{"compound": "bismuth tantalate", "space_group": "Pnna", "method": "r2SCAN with the gap of HSE06, with independent particles", "film k at 365 nm": 0.00, "film n at 365 nm": 2.44}
{"compound": "SrPd₂Cd₉", "space_group": "I4₁/amd", "method": "r2SCAN, with independent particles", "film k at 365 nm": 2.77, "film n at 365 nm": 1.31}
{"compound": "Sr2RuTaO6", "space_group": "P21/c", "method": "r2SCAN with the gap of HSE06, with independent particles", "film k at 365 nm": 0.01, "film n at 365 nm": 2.10}
{"compound": "GdCu2", "space_group": "Imma", "method": "r2SCAN, with independent particles", "film k at 365 nm": 2.49, "film n at 365 nm": 1.88}
{"compound": "ScAu₂", "space_group": "I4/mmm", "method": "r2SCAN, with independent particles", "film k at 365 nm": 1.78, "film n at 365 nm": 2.61}
{"compound": "FeCo₅Ga₂", "space_group": "P4/mmm", "method": "r2SCAN, with independent particles", "film k at 365 nm": 2.41, "film n at 365 nm": 1.89}
{"compound": "BaCaBi", "space_group": "I4/mmm", "method": "r2SCAN+rVV10, with independent particles", "film k at 365 nm": 2.23, "film n at 365 nm": 2.67}
{"compound": "HfTe", "space_group": "P-6m2", "method": "r2SCAN, with independent particles", "film k at 365 nm": 2.01, "film n at 365 nm": 2.75}
{"compound": "YMn₂Pd₉", "space_group": "P4/mmm", "method": "r2SCAN, with independent particles", "film k at 365 nm": 2.77, "film n at 365 nm": 2.16}
{"compound": "B20 CoSi", "space_group": "P213", "method": "r2SCAN, with independent particles", "film k at 365 nm": 1.56, "film n at 365 nm": 3.18}
{"compound": "ScNi", "space_group": "Pm3̄m", "method": "r2SCAN, with independent particles", "film k at 365 nm": 2.24, "film n at 365 nm": 2.84}
{"compound": "BiSc₆Se₅", "space_group": "C2/m", "method": "r2SCAN, with independent particles", "film k at 365 nm": 1.58, "film n at 365 nm": 2.18}
{"compound": "YPd₇Cu₅", "space_group": "Imm2", "method": "r2SCAN, with independent particles", "film k at 365 nm": 3.08, "film n at 365 nm": 2.12}
{"compound": "Sr2Pd4Sn3", "space_group": "Cmce", "method": "r2SCAN, with independent particles", "film k at 365 nm": 1.86, "film n at 365 nm": 1.79}
{"compound": "LaFeGe₃", "space_group": "I4mm", "method": "r2SCAN, with independent particles", "film k at 365 nm": 2.77, "film n at 365 nm": 2.90}
{"compound": "Mg14AgIn", "space_group": "P3m1", "method": "r2SCAN, with independent particles", "film k at 365 nm": 3.29, "film n at 365 nm": 0.35}